Computed values

| Crystal | System | Method | Remark | Result |
|---|---|---|---|---|
| Ru(0001), with a full layer of H in fcc hollows | Zr atom (bonded to 4 N, and to 3 Ru of the surface) of intact adsorbed Zr(NMe2)4, coverage 0.99 per nm² | r2SCAN ΔSCF on r2SCAN+rVV10 geometries | its lab check passed, but had no case like this; partly dissociated, with a bond stretched by over 18%; its calibration, in a metal, may not carry over; a bond of the surface opens; less sure for a transition metal in a compound | BE(Zr 3d5/2) relative to the Fermi edge with single-line experimental calibration 180.31 eV |
| amorphous Si$_{3}$N$_{4}$ with NH$_{2}$ and NH surface densities of 4.3 and 4.3 nm⁻², respectively | Zr atom (bonded to 4 N, and to N of the surface) of intact adsorbed Zr(NMe2)4, adsorption density 0.86 nm⁻² | PBEsol ΔSCF on r2SCAN+rVV10 geometries | its lab check passed, but had no case like this; one small patch, and a learned potential made the glass; the surface is metastable, as it has a lower form; partly dissociated, with a bond stretched by over 18%; its calibration, in a metal, may not carry over; a bond of the surface opens; less sure for a transition metal in a compound | Zr 3d5/2 core-level binding energy (CLBE, from the surface's pre-adsorption vacuum level, aligned to one measured peak) 184.63 eV |
| hydroxylated monoclinic ZrO$_{2}$ ($\bar{1}$11) facet with 4.5 μ-OH groups per nm² | surface Zr atom (bonded to 6 O, and to N of the adsorbate; 1.2 Å below the adsorbate-free surface's top heavy atom) beside the adsorbed product of the step O-Zr(NEtMe)3* + H2O → O-Zr(NEtMe)2(OH)* + HNEtMe (earlier: Zr(NEtMe)4 binds at O-H and loses NEtMe as HNEtMe), adsorption density 0.75 nm⁻² | PBEsol ΔSCF on r2SCAN+rVV10 geometries | its lab check passed, but had no case like this; its calibration, in a metal, may not carry over; the product may have lower forms; less sure for a transition metal in a compound | Zr 3d5/2 core-level binding energy (CLBE, from the surface's pre-adsorption vacuum level, aligned to one measured peak) 185.93 eV |
| gaseous tetrakis(tert-butoxo)zirconium (Zr(OtBu)4) | Zr atom (bonded to 4 O), isolated-molecule calculation | HSE06 ΔSCF on r2SCAN+rVV10 geometries | its lab check passed, but lacked some of these elements; its calibration, in a metal, may not carry over; less sure for a transition metal in a compound | Zr 3d5/2 CEBE (vs. vacuum, calibrated to one measured line) 186.50 eV |
| a-HfO$_{2}$ functionalized with OH at 6.7 groups/nm² | Zr atom (in C8H25N4Zr; bonded to 4 N, and to 2 O of the surface) of reacted Zr(NMe2)4 (turned into C8H25N4Zr (with H from the slab, on Hf and O)), adsorption density 0.84 nm⁻² | PBEsol ΔSCF on r2SCAN+rVV10 geometries | its lab check passed, but had no case like this; one small patch, and a learned potential made the glass; its calibration, in a metal, may not carry over; other products may be lower; less sure for a transition metal in a compound | Zr 3d5/2 core-level binding energy (CLBE, from the surface's pre-adsorption vacuum level, aligned to one measured peak) 185.44 eV |
| dehydrated amorphous SiO$_{2}$ with strained, exposed Si sites and 1.4 free OH/nm² | Zr atom (in C9H24N3Zr; bonded to 3 N, and to 3 O of the surface) of reacted Zr(NEtMe)4 (split into C9H24N3Zr (on O and Si) and C3H8N (on Si)), adsorption density 0.69 nm⁻² | HSE06 ΔSCF on r2SCAN+rVV10 geometries | its lab check passed, but had no case like this; one small patch, and a learned potential made the glass; the surface is metastable, as it has a lower form; its calibration, in a metal, may not carry over; other products may be lower; less sure for a transition metal in a compound | Zr 3d5/2 core-level binding energy (CLBE, from the surface's pre-adsorption vacuum level, aligned to one measured peak) 186.20 eV |
| H/Si$_{0.5}$Ge$_{0.5}$(100)-(2×1) with two H per dimer, one on each atom | Zr atom (in C6H18N3Zr; bonded to 3 N, and to Si of the surface) of the adsorbed product of the step Si-H* + Zr(NMe2)4 → Si-Zr(NMe2)3* + HNMe2, adsorption density 0.82 nm⁻² | r2SCAN ΔSCF on r2SCAN+rVV10 geometries | its lab check passed, but had no case like this; one random arrangement of the alloy; its calibration, in a metal, may not carry over; the product may have lower forms; less sure for a transition metal in a compound | Zr 3d5/2 core-level binding energy (CLBE, from the surface's pre-adsorption vacuum level, aligned to one measured peak) 185.05 eV |
| clean TiN(100) | Zr atom (bonded to 4 N, and to N of the surface) of intact adsorbed Zr(NMe2)4, adsorption density 0.86 nm⁻² | PBEsol ΔSCF on r2SCAN+rVV10 geometries | its lab check passed, but had no case like this; its calibration, in a metal, may not carry over; less sure for a transition metal in a compound | BE(Zr 3d5/2) relative to the Fermi edge with single-line experimental calibration 180.24 eV |
| clean Ir(111) | Zr atom (bonded to 4 N, and to 2 Ir of the surface) of intact adsorbed Zr(NMe2)4, adsorption density 0.98 nm⁻² | RPBE ΔSCF on r2SCAN+rVV10 geometries | its lab check passed, but had no case like this; its calibration, in a metal, may not carry over; less sure for a transition metal in a compound | BE(Zr 3d5/2) relative to the Fermi edge with single-line experimental calibration 179.95 eV |
| clean Rh(111) | Zr atom (bonded to 4 N, and to 3 Rh of the surface) of intact adsorbed Zr(NMe2)4, adsorption density 1.01 nm⁻² | PBEsol ΔSCF on r2SCAN+rVV10 geometries | its lab check passed, but had no case like this; its calibration, in a metal, may not carry over; less sure for a transition metal in a compound | BE(Zr 3d5/2) relative to the Fermi edge with single-line experimental calibration 179.75 eV |
| clean α-Al$_{2}$O$_{3}$(0001) slab | Zr atom (bonded to 3 N and C, and to 3 O of the surface) of intact adsorbed ZrCp(NMe2)3, adsorption density 0.73 nm⁻² | HSE06 ΔSCF on r2SCAN+rVV10 geometries | its lab check passed, but had no case like this; partly dissociated, with a bond stretched by over 18%; its calibration, in a metal, may not carry over; at best metastable, as a reacted form is lower; less sure for a transition metal in a compound | Zr 3d5/2 core-level binding energy (CLBE, from the surface's pre-adsorption vacuum level, aligned to one measured peak) 186.84 eV |
| clean Cu(111) | Zr atom (bonded to 4 I, and to 3 Cu of the surface) of intact adsorbed ZrI4, adsorption density 1.14 nm⁻² | r2SCAN ΔSCF on r2SCAN+rVV10 geometries | its lab check passed, but had no case like this; its calibration, in a metal, may not carry over; less sure for a transition metal in a compound | BE(Zr 3d5/2) relative to the Fermi edge with single-line experimental calibration 180.24 eV |
| gaseous (cyclopentadienyl)tris(dimethylamido)zirconium (ZrCp(NMe2)3) | Zr atom (bonded to 3 N and 5 C), isolated-molecule calculation | HSE06 ΔSCF on r2SCAN+rVV10 geometries | its lab check passed, but lacked some of these elements; its calibration, in a metal, may not carry over; less sure for a transition metal in a compound | Zr 3d5/2 CEBE (vs. vacuum, calibrated to one measured line) 185.40 eV |
| clean Mo(110) | Zr atom (bonded to 3 N and 5 C) of intact adsorbed ZrCp(NMe2)3, adsorption density 0.89 nm⁻² | RPBE ΔSCF on r2SCAN+rVV10 geometries | its lab check passed, but had no case like this; its calibration, in a metal, may not carry over; less sure for a transition metal in a compound | BE(Zr 3d5/2) relative to the Fermi edge with single-line experimental calibration 180.22 eV |
| gaseous zirconium tetrachloride (ZrCl4) | Zr atom (bonded to 4 Cl), isolated-molecule calculation | PBEsol ΔSCF on r2SCAN+rVV10 geometries | its lab check passed, but lacked some of these elements; its calibration, in a metal, may not carry over; less sure for a transition metal in a compound | Zr 3d5/2 CEBE (vs. vacuum, calibrated to one measured line) 188.95 eV |
| (0001)-oriented hexagonal La$_{2}$O$_{3}$ with a hydroxylated surface carrying 10.0 OH sites per nm² | Zr atom (in C9H17N2Zr; bonded to 2 N and 5 C, and to 2 O of the surface) of the adsorbed product of the step O-H* + ZrCp(NMe2)3 → O-Zr(C5H5)(NMe2)2* + HNMe2, adsorption density 0.83 nm⁻² | r2SCAN ΔSCF on r2SCAN+rVV10 geometries | its lab check passed, but had no case like this; one of several forms of this termination; the surface is metastable, as it has a lower form; its calibration, in a metal, may not carry over; the product may have lower forms; a little less sure, as it converged slowly; less sure for a transition metal in a compound | Zr 3d5/2 core-level binding energy (CLBE, from the surface's pre-adsorption vacuum level, aligned to one measured peak) 184.49 eV |
| hydroxyl-covered wurtzite-type ZnO(0001) bearing 5.6 bridge-bonded OH groups per square nanometer | Zr atom (in Cl3Zr; bonded to 3 Cl, and to 2 O of the surface) of the adsorbed product of the step O-H* + ZrCl4 → O-ZrCl3* + HCl, adsorption density 0.92 nm⁻² | r2SCAN ΔSCF on r2SCAN+rVV10 geometries | its lab check passed, but had no case like this; the slab has an unscreened polarization field; the slab's own field lowers the top's lines by roughly 0.2 eV against the substrate's; its calibration, in a metal, may not carry over; the product may have lower forms; less sure, as electrons probably drifted into a level that the hole pulls down; less sure for a transition metal in a compound | Zr 3d5/2 core-level binding energy (CLBE, from the surface's pre-adsorption vacuum level, aligned to one measured peak) 184.75 eV |
| adsorbate-free CoSi$_{2}$(111) cut to expose an intact Si-Co-Si sandwich layer | Zr atom (bonded to 4 N, and to 3 Co of the surface) of intact adsorbed Zr(NMe2)4, adsorption density 0.91 nm⁻² | r2SCAN ΔSCF on r2SCAN+rVV10 geometries | its lab check passed, but had no case like this; its calibration, in a metal, may not carry over; less sure for a transition metal in a compound | BE(Zr 3d5/2) relative to the Fermi edge with single-line experimental calibration 180.50 eV |
| bare ZrN(100) | surface Zr atom (bonded to 6 N; 2.3 Å below the surface's top heavy atom; one of 13 alike) | RPBE ΔSCF on r2SCAN+rVV10 geometries | its lab check passed, but had no case like this; its calibration, in a metal, may not carry over | BE(Zr 3d5/2) relative to the Fermi edge with single-line experimental calibration 179.51 eV |
| F-covered Si(100)-p(2×1) with all dimers doubly occupied (one F per dimer Si) | Zr atom (in Cl3Zr; bonded to 3 Cl, and to 3 F of the surface) of reacted ZrCl4 (split into Cl3FZr (with F from the slab, on F) and Cl (on Si)), adsorption density 0.85 nm⁻² | HSE06 ΔSCF on r2SCAN+rVV10 geometries | its lab check passed, but had no case like this; its calibration, in a metal, may not carry over; other products may be lower; less sure, as electrons probably drifted into a level that the hole pulls down; less sure for a transition metal in a compound | Zr 3d5/2 core-level binding energy (CLBE, from the surface's pre-adsorption vacuum level, aligned to one measured peak) 188.52 eV |